Q: What does r²SCAN+rVV10 give for the (100) surface of Tl2PbGeS4 (P21/c) (ending in Tl over S)?
A: The surface energy is 0.28 J/m2.

Task: estimate the r²SCAN with HSE06 band edges result for the N_{O} defect in tritin tetroxide (P42/mbc, No. 135) (site 8h at 0.1 0.62 0, in the growth that favours it most) (remark: further charges may be stable).
Answer: formation energy with Fermi level in mid gap 1.40 eV

Task: estimate the r²SCAN with HSE06 band edges result for the V_{B} defect in NaBS2O8 (P2/c, No. 13) (remark: further charges may be stable).
Answer: zero phonon line (electron capture at charge -2) 3.26 eV, relaxation energy (electron capture at charge -2) 1.51 eV, mean phonon energy (electron capture at charge -2) 98 meV, classical barrier to nonradiative capture (electron capture at charge -2) 0.51 eV, emission peak if radiative (electron capture at charge -2) 1.75 eV and emission width at 300 K (electron capture at charge -2) 0.93 eV

Q: What does HSE06 give for the V_{N} defect in CaSrNF (R3m, No. 160) (remark: further charges may be stable)?
A: The transition level above valence band (+3/+2) is 0.29 eV, the transition level below conduction band (+3/+2) is 2.56 eV, the transition level above valence band (+2/+1) is 1.43 eV, the transition level below conduction band (+2/+1) is 1.42 eV, the transition level above valence band (+1/0) is 2.83 eV and the transition level below conduction band (+1/0) is 0.02 eV.

Task: estimate the r2SCAN result for the PtRhNb2(001) surface (I4/mmm, No. 139) (outermost layer 2 Nb, subsurface RhPt).
Answer: work function 4.75 eV

Q: What does HSE06 give for the CaSr2BN3(100) surface (P4/mmm, No. 123) (outermost layer a half layer of Sr2N, subsurface CaBN2, from the bulk band edges) (remark: The ionisation energy lies outside the usual range, so it may be wrong)?
A: The electron affinity is -0.10 eV.

Task: estimate the HSE06 result for the Si_{V} defect in scheelite-type lutetium orthovanadate.
Answer: transition level above valence band (+1/0) 0.85 eV, transition level below conduction band (+1/0) 3.32 eV, transition level above valence band (0/-1) 0.87 eV and transition level below conduction band (0/-1) 3.30 eV

Q: What does r²SCAN+rVV10 with HSE06 band edges give for the N_{O} defect in anti-Ruddlesden-Popper Ca4Sb2O (in the growth that favours it most)?
A: The formation energy with Fermi level in mid gap is -0.25 eV.